Simulation summary

Task: estimate the RPBE + dilute-defect thermodynamics with r²SCAN vibrations result for the V_Ni defect in Ni₂Al₃ in P-3m1 (remark: the same calculation in r2SCAN missed its lab check on diffusion in compounds).
Answer: log10 of the equilibrium defect concentration per lattice site at 400 °C in the stoichiometric crystal -5.4, log10 ceq (per lattice site) at 400 °C, Al-rich by 0.2 at.% -4.5 and log10 ceq (per lattice site) at 400 °C, Ni-rich by 0.2 at.% -6.8

Task: estimate the PBEsol on r²SCAN+rVV10 geometries result for a t-Hf₀.₅Zr₀.₅O₂ (001) slab in vacuum (P42/nmc, 6 cation layers) (hkl relative to a 3.6 Å × 3.6 Å × 5.2 Å cell, alternating Hf and Zr cation planes, each surface covered with 2 NH₃ per 26 Å² cell) (remark: not checked against measurements; it may have no barrier to the lower form; sensitive to the arrangement of H; only metastable).
Answer: magnitude of the vacuum potential step across the slab 0.00 eV

Task: estimate the LDA on r²SCAN+rVV10 geometries result for a short-circuited Mo(110)/Hf₀.₅Zr₀.₅O₂(001)/Mo(110) capacitor with a polar Pca2_1 film (8 cation planes thick, ordered alloy, bcc Mo strained to fit the film, abrupt single-domain model, polarization counted from cubic fluorite, with Y in place of all the outermost cations and 1/2 O removed for each outermost cation at its top interface, at the bottom electrode) (remark: the same calculation in r2SCAN+rVV10 missed its lab check; includes any change in the interface's bonding).
Answer: electron barrier change ΔΦn upon polarization switching (away from the electrode minus toward it) 0.15 eV

Q: What does transition-state theory on HSE06-D3(BJ)//r²SCAN+rVV10 give for the reaction Mo(NtBu)2(NMe2)* + H2 → MoH(NtBu)(NHtBu)(NMe2)* on AlN(0001), with NH2 on three in four of the top Al atoms and NH3 on the rest, carrying the product of N-H* + Mo(NtBu)2(NMe2)2 → N-Mo(NtBu)2(NMe2)* + HNMe2 (in-plane cell area 1.00 nm², pressure of the gas 10 Pa) (remark: not checked against measurements; the polar slab has an unscreened field; the precursor's own reaction is doubtful; with estimated vibrations)?
A: The base-10 logarithm of the unimolecular rate constant from the adsorbed state in s⁻¹ at 250 °C is -8.7.

Task: estimate the ωB97M-V//ωB97X-D3(BJ) result for gaseous CH3CH2CHCH2CHCH2 (remark: not checked against measurements).
Answer: electron affinity E(optimized neutral) − E(optimized anion) 0.16 eV

Q: What does rev-vdW-DF2//r²SCAN+rVV10 give for the reaction Ru(cymene)(chd) → C16H21Ru* + H* (by C-H scission; Ru(cymene)(chd) = (1,3-cyclohexadiene)(p-cymene)ruthenium) at a full inhibitor layer of butanethiol (bound by BuSH → C4H9S* + ½ H2; 5.7 per nm²), less one molecule per cell, on bare Ru(0001) (1.57 nm² cell) (remark: not checked against measurements)?
A: The energy change of reaction from isolated reactants to adsorbed products is 0.26 eV.

Task: estimate the RPBE//r²SCAN+rVV10 result for the ligand transfer F* + SiCl4 → Cl* + SiFCl3, which hands Cl to a top Ga atom (originally bonded to 5 F) on 5-fold site on the GaF₃(01-12) surface (2.01 nm² surface cell) (remark: r2SCAN+rVV10 missed its lab check on barriers; this method's largest rise lies between other states).
Answer: activation energy from the adsorbed state 0.52 eV, energy of the transition state relative to the isolated reactants 0.96 eV, reverse barrier height referenced to the adsorbed products 0.43 eV and overall barrier height with desorption, max(Ej − Ei) for state j after state i 1.13 eV

Task: estimate the transition-state theory on rev-vdW-DF2//r²SCAN+rVV10 result for the reaction Ge-H* + Ge2H6 → Ge-GeH2(GeH3)* + H2 on H-terminated Si₀.₅Ge₀.₅(100)-(2×1) (one H per dimer atom) (in-plane cell area 1.22 nm², pressure of the gas 10 Pa) (remark: this method missed its lab check on sticking probabilities; a lower path may exist; one random arrangement of the alloy).
Answer: Arrhenius activation energy of the reaction from the adsorbed state at 250 °C 1.69 eV, base-10 logarithm of the unimolecular rate constant from the adsorbed state in s⁻¹ at 250 °C -3.9, log10 of the reverse rate constant in s⁻¹ at 250 °C -9.8 and log10 of the reaction probability per impingement at T = 250 °C -17.5